First-principles data

| Crystal | Case | Method | Remark | Shift of the onset of the O K-edge absorption (relative to the same atom without the defect) [eV] | Shift of the centroid of the O K-edge absorption (relative to the same atom without the defect) [eV] |
|---|---|---|---|---|---|
| a-In-Zn-O (cation ratio In:Zn = 1:2) | O atom (of a hydroxyl; neighbours Zn at 2.07 Å (which has 4 O), In at 2.16 Å (5 O), In at 2.20 Å (6 O); H at 0.966 Å; 0.97 Å from the defect) at interstitial H (charge +1; as a hydroxyl; nearest metals Zn at 2.5 Å, Zn at 2.6 Å, In at 2.6 Å, In at 2.6 Å and Zn at 2.8 Å) | r2SCAN with half a core hole | such values missed their lab check; a learned potential made the glass | 1.69 | 1.40 |
| melt-quenched amorphous InGaZnO4 (quench rate 3 K/ps) | O atom (neighbours Ga at 1.81 Å (which has 4 O), In at 2.13 Å (6 O), In at 2.20 Å (5 O), In at 2.63 Å (5 O); 2.5 Å from the defect) at an O vacancy (charge 0; the missing O was bonded to 2 In and 1 Ga; nearest metals Ga at 1.5 Å, In at 1.8 Å, In at 2.4 Å, Zn at 3.2 Å and Zn at 3.2 Å) | r2SCAN with a full core hole | such values missed their lab check; a learned potential made the glass | -0.17 | -0.13 |
| amorphous In-Zn oxide (In:Zn = 2:1) | O atom (of a hydroxyl; neighbours Zn at 2.00 Å (which has 4 O), In at 2.18 Å (6 O), In at 2.26 Å (6 O); H at 1.011 Å; 1.01 Å from the defect) at interstitial H (charge +1; as a hydroxyl; nearest metals Zn at 2.3 Å, In at 2.6 Å, In at 2.7 Å, In at 2.8 Å and In at 2.8 Å) | r2SCAN with half a core hole | such values missed their lab check; a learned potential made the glass | 1.97 | 2.11 |
| amorphous indium gallium zinc oxide with an atomic ratio of In:Ga:Zn = 10:1:1 | O atom (neighbours In at 2.01 Å (which has 5 O), In at 2.08 Å (6 O); 3.85 Å from the defect) at an O vacancy (charge +2; the missing O was bonded to 2 In and 1 Ga; nearest metals Ga at 1.3 Å, In at 2.4 Å, In at 2.5 Å, Zn at 2.9 Å and In at 3.3 Å) | r2SCAN with half a core hole | such values missed their lab check; a learned potential made the glass; includes a lasting rearrangement of the glass | -0.99 | -0.34 |